Simulation summary

Within MACE-MPA-0 (machine-learned potential), a neutral oxygen interstitial in Rh-Bi compound RhBi2 in No. 2 (Bi-rich environment, 24 atoms per supercell) is found to have an E_form of -1.05 eV.
A neutral Nb vacancy (site 2 of 2) in HfTaNbN3 in P3m1 (48-atom cell, from the pure elements) was studied in DFT (PBEsol), where its E_form equals 3.53 eV.
A neutral vacant magnesium site (site 2 of 3) in Sr-Mg-In compound SrMg6In6 in No. 12 (26-atom cell, chemical potentials of the pure elements) was studied in TM (remark: doubtful: it includes the strain energy of another functional's geometry), where its E_form equals 0.90 eV.
Within r2SCAN meta-GGA, a neutral P vacancy (site 3 of 3) in In8P3Sb5 in R3m (48-atom cell, from the pure elements) (remark: doubtful) is found to have an E_form of 2.61 eV.
Within HSE06 hybrid DFT, a neutral Ir-on-Zn antisite (site 3 of 4) in IrCuZn6 in Pmm2 (32-atom cell, from the pure elements) (remark: doubtful: it includes the strain energy of another functional's geometry) is found to have an E_form of 0.11 eV.
A neutral vacant selenium site (site 5 of 8) in TaTi2SnSe8 (tantalum titanium tin selenide) in No. 156 (36-atom cell, chemical potentials of the pure elements) was studied in r²SCAN+D3(BJ), where its E_form equals 2.82 eV.
A neutral hydrogen interstitial in SnSiO4 in No. 65 (24-atom cell, chemical potentials of the pure elements) was studied in r2SCAN meta-GGA, where its E_form equals 2.37 eV.
Within PET-MAD-S 1.6 (machine-learned potential), a neutral vacant niobium site (next to 4 Nb and 4 Ta) in Ta-Nb compound Ta3Nb8 in No. 12 (Ta-rich environment, 33 atoms per supercell) is found to have an E_form of 2.73 eV.